First-principles data

Compound	Symmetry	Method	Volume [A^3/atom]
PtCuAl2	I4/mmm	vdW-DF2	14.9